Compound  Case  Theory  Remark  Result
(0001) face of beta-Si3N4 with a mixed termination of 6.0 Cl and 6.0 NH per square nanometre  reaction Ru(tmm)(CO)3 → Ru(tmm)(CO)2* + CO (Ru(tmm)(CO)3 = tricarbonyl(trimethylenemethane)ruthenium), 1.50 nm² cell, gas at 10 Pa  transition-state theory on rev-vdW-DF2//r2SCAN+rVV10  this method missed its lab check on sticking probabilities  Arrhenius activation energy of the reaction from the adsorbed state (250 °C) 1.82 eV; log10 of the rate constant of the reaction from the adsorbed state in s⁻¹ (250 °C) -3.8; log10 of the reverse rate constant in s⁻¹ (250 °C) 10.0; log10 of the reaction probability per collision (250 °C) -18.6
amorphous HfO2 with 6.7 OH/nm²  reaction O-H* + Y(MeCp)3 → O-Y(MeCp)2* + MeCpH (Y(MeCp)3 = tris(methylcyclopentadienyl)yttrium) at a full inhibitor layer of aniline (bound by aniline + OH* → C6H6N* + H2O; 4.2 per nm²), 1.19 nm² cell, gas at 10 Pa  transition-state theory on r2SCAN+rVV10  not checked against measurements; a surface atom is drawn up, over an unknown barrier; from a constrained structure, not a true saddle; one patch of a glass that a learned potential made; with estimated vibrations  Arrhenius activation energy of the reaction from the adsorbed state (250 °C) 3.26 eV; log10 of the prefactor of the reaction from the adsorbed state in s⁻¹ (250 °C) 11.1; log10 of the rate constant of the reaction from the adsorbed state in s⁻¹ (250 °C) -20.3; log10 of the reaction probability per collision (250 °C) -31.2
amorphous Al2O3 with 7.2 OH per nm²  reaction O-H* + InMe3 → O-InMe2* + CH4 (InMe3 = trimethylindium) at a full inhibitor layer of (dimethylamino)trimethylsilane (bound by SiMe3(NMe2) + H* → SiC3H9* + C2H7N; 2.7 per nm²), 1.11 nm² cell, gas at 10 Pa  transition-state theory on ωB97M-V//r2SCAN+rVV10  not checked against measurements; from a constrained structure, not a true saddle; one patch of a glass that a learned potential made; the slab has a lower form; with estimated vibrations  Arrhenius activation energy of the reaction from the adsorbed state (250 °C) 0.83 eV; log10 of the rate constant of the reaction from the adsorbed state in s⁻¹ (250 °C) 3.3; log10 of the reverse rate constant in s⁻¹ (250 °C) -11.6; log10 of the reaction probability per collision (250 °C) -7.2
methylated amorphous SiO2 (a model of SiOCH), with 2.8 Si-CH3 and 1.4 OH per nm²  reaction O-[C3H9Si]* + SiH(NMe2)3 → O-SiH(NMe2)2* + [C3H9Si]NMe2 (SiH(NMe2)3 = tris(dimethylamino)silane) at a full inhibitor layer of (dimethylamino)trimethylsilane (bound by SiMe3(NMe2) + H* → SiC3H9* + C2H7N; 0.7 per nm²), 1.45 nm² cell, gas at 10 Pa  transition-state theory on r2SCAN+rVV10  not checked against measurements; from a constrained structure, not a true saddle; one patch of a glass that a learned potential made; the slab may have a lower form; with estimated vibrations  Arrhenius activation energy of the reaction from the adsorbed state (250 °C) 1.87 eV; log10 of the prefactor of the reaction from the adsorbed state in s⁻¹ (250 °C) 11.1; log10 of the rate constant of the reaction from the adsorbed state in s⁻¹ (250 °C) -6.9; log10 of the reverse rate constant in s⁻¹ (250 °C) -1.9; log10 of the reaction probability per collision (250 °C) -19.2